Task: estimate the two-component LDA result for delafossite CoPdO₂ (vacancy: Pd).
Answer: bulk positron lifetime 119 ps and integrated e⁺ probability for r ≤ 2 Å around V_Pd 72 %

Q: What does r2SCAN, with the LDA for the positron give for Sc2Se3 (R-3c)?
A: The bulk positron lifetime is 236 ps.

Q: What does r2SCAN, with the LDA for the positron give for Na₃LiMo₆Se₈ (P1̄, triclinic)?
A: The bulk positron lifetime is 221 ps.

Q: What does two-component LDA give for delafossite CuCoO₂?
A: The bulk positron lifetime is 128 ps.

Task: estimate the r2SCAN, with the LDA for the positron result for YbIr2 (Fd-3m).
Answer: bulk positron lifetime 134 ps

Q: What does r2SCAN, with the LDA for the positron give for MoIr₂ (Pnma, orthorhombic) (vacancy: Ir1)?
A: The bulk positron lifetime is 96 ps.

Q: What does r2SCAN, with the LDA for the positron give for CuRu₃O₁₂ (R3c, rhombohedral)?
A: The bulk positron lifetime is 286 ps.

Q: What does r2SCAN, with the LDA for the positron give for Y₄PtS₂ (Cmcm, orthorhombic)?
A: The bulk positron lifetime is 194 ps.

Q: What does r2SCAN, with the LDA for the positron give for Ag₇PdF₄ (P3m1, trigonal)?
A: The bulk positron lifetime is 132 ps.

Task: estimate the r2SCAN, with the LDA for the positron result for V₂SiO₄ (Fd3̄m, cubic).
Answer: bulk positron lifetime 131 ps

Task: estimate the r2SCAN, with the LDA for the positron result for GaZr4N4 (P4mm).
Answer: bulk positron lifetime 199 ps

Q: What does r2SCAN, with the LDA for the positron give for elpasolite Cs₂NaCeF₆ (vacancy: Na)?
A: The bulk positron lifetime is 192 ps and the integrated e⁺ probability for r ≤ 2 Å around V_Na is 68 %.

Q: What does r2SCAN, with the LDA for the positron give for Ni₈O₇ (Fm3̄m, cubic) (vacancy: Ni1)?
A: The bulk positron lifetime is 107 ps and the share of the positron within 2 Å of the missing Ni1 is 85 %.

Task: estimate the r2SCAN, with the LDA for the positron result for Ti3WC4 (P63/mmc) (vacancy: C1).
Answer: bulk positron lifetime 108 ps and share of the positron within 2 Å of the missing C1 49 %

Task: estimate the two-component LDA result for LiSr₂IrO₆ (I4/m, tetragonal).
Answer: bulk positron lifetime 148 ps

Q: What does r2SCAN, with the LDA for the positron give for MnP-type PdGe?
A: The bulk positron lifetime is 134 ps.